First-principles data

- TaCrN2 (P3m1), AFM, alternating (10-10) planes: PBEsol net magnetic moment μ 0.00 μB per atom
- PrN (Fm-3m), -0.5% biaxial strain in the (001) plane: r2SCAN net magnetic moment μ 0.97 μB per atom
- FePt2Cu (Pmmm), -2% [010] uniaxial strain: PBEsol net magnetic moment μ 0.00 μB per atom
- IrCoAl2 (P4/mmm): PBE net magnetic moment μ 0.06 μB per atom
- RbFe4O5F (C2/m): PBE+U net magnetic moment μ 0.00 μB per atom
- GdPtHgMg (F-43m), at 1.5 GPa: r2SCAN net magnetic moment μ 1.82 μB per atom
- SrFe2P4O14 (P-1), ferromagnetically ordered: SCAN net magnetic moment μ 0.48 μB per atom
- Gd2Zn17 (R-3m): PBE net magnetic moment μ 0.74 μB per atom
- Ca4Cr6CoO16 (I-4m2): PBE+U net magnetic moment μ 0.18 μB per atom
- Li2NiW2O8 (P-1): SCAN net magnetic moment μ 0.15 μB per atom
- ordered CoNiSi0.5Ge0.5 (P3m1): LDA (VWN) net magnetic moment μ 0.00 μB per atom
- NiCrS2Br2, sheet: r2SCAN net magnetic moment μ 0.54 μB per atom
- NiSn3O2F10 (C2/m): PBE+U net magnetic moment μ 0.12 μB per atom
- L12 MnPt3 (Pm-3m), under 3 GPa: LDA net magnetic moment μ 1.03 μB per atom [measured: MnPt3 (Cu3Au type, Pm-3m) at ambient pressure: saturation moment per atom 1.01 μB (0 K, ordered state)]
- NiFe (Fmmm): PBEsol net magnetic moment μ 1.57 μB per atom [measured: Fe0.5Ni0.5 (alloy, Fm-3m): saturation moment per atom 1.56 μB (single crystal, 300 K, disordered, volume magnetization)]
- MnCoPI (P3m1): PBE net magnetic moment μ 1.11 μB per atom
- MnGaNbO5 (C2/c): r2SCAN net magnetic moment μ 0.00 μB per atom
- barium monoferrite (BaFe2S4), -2% [100] uniaxial strain: LDA net magnetic moment μ 0.00 μB per atom
- NiCoO2 (R-3m), same cell size and shape as PtCoO2: PBE net magnetic moment μ 0.19 μB per atom
- Ag2GaVTe4 (I-4): BLYP net magnetic moment μ 0.25 μB per atom
- Sr2HfFeO6 (Fm-3m): AM05 net magnetic moment μ 0.20 μB per atom
- Re2S3Te (P3m1): PBE+D3(BJ) net magnetic moment μ 0.07 μB per atom
- half-Heusler copper manganese antimonide, same cell size and shape as MnPtSb: WC+SOC net magnetic moment μ 1.47 μB per atom
- Ba4AlFeNb2O12 (Amm2), +4.5% [010] uniaxial strain: HSE06 net magnetic moment μ 0.25 μB per atom
- ReNa2Cl6 (R-3), on the lattice of ReAg2Cl6: rVV10 net magnetic moment μ 0.33 μB per atom
- MgFe2O4 (magnesium ferrite) (I41/amd), -2.4% [100] uniaxial strain: SCAN net magnetic moment μ 0.00 μB per atom [measured: unstrained MgFe2O4 (spinel, Fd-3m): saturation moment per atom 0.157 μB (extrapolated to 0 K)]
- CoAg (P-3m1): PBE net magnetic moment μ 0.84 μB per atom
- Fe4Pd2PtNi (C2/m): PBE net magnetic moment μ 1.63 μB per atom
- GdRu2 (Fd-3m): PBEsol (remark: not the ground state) net magnetic moment μ 0.00 μB per atom [measured: GdRu2 (MgZn2 type, P63/mmc): saturation moment per atom 2.1 μB (0 K)]
- Co6Zn2BN (P4/mmm): r2SCAN net magnetic moment μ 0.81 μB per atom
- NaMn7O7F (P3m1), +0.8% [0001] uniaxial strain: PBE (remark: not the ground state) net magnetic moment μ 2.19 μB per atom
- WReS4 (P-6m2), under 4.5 GPa: LDA (VWN) net magnetic moment μ 0.00 μB per atom